Calculations on F on O's site in amorphous InGaZnO4 (at an O site originally bonded to Ga at 1.90 Å, Zn at 2.13 Å, In at 2.18 Å, In at 2.25 Å) with HSE06 hybrid DFT (remark: a learned potential made the glass; not checked against measurements; one site in one model) yield an O vacancy filling energy relative to ½F2 (q = 0 empty, q = +1 filled, E_F at the CBM, negative if exothermic) of -4.48 eV and an O vacancy filling energy relative to ½F2 (q = +2 empty, q = +1 filled, E_F at the CBM, negative if exothermic) of -4.59 eV.